Simulation summary

Calculations on the Cl_O–Sc_Zr complex in monoclinic zirconium(IV) oxide (charge -1, spin 1/2, on the O site with 3 Zr at a mean 2.09 Å, about C1 symmetry, nucleus: Zr with 7 O at 2.07 to 2.28 Å, 3.14 Å from the atom with the most spin) with DD-PBE0 on HSE06 geometries (remark: hardly checked against measurements for such a metal; much of the isotropic part may be the PAW potential's error; the isotropic part is numerically unsure by about 3 MHz; the orbital term is left out, and may be large; the isotropic part lacks core polarization) yield an isotropic ⁹¹Zr HFCC of 30.5 MHz. Calculations on a substrate-free HfO2 film with a thickness of 6 cation layers, cut parallel to the (010) plane of the polar Pca21 crystal (polar axis c, 2×1 cell, bare, doped with 1 Al for Hf and 1 interstitial H per 53 Å² cell, dopants in the outermost cation layer at the face with the higher vacuum level before doping) with LDA on r2SCAN+rVV10 geometries (remark: the same calculation in r2SCAN+rVV10 missed its lab check) yield a segregation energy E_seg relative to the slab centre (negative = favourable) of -1.294 eV per Al.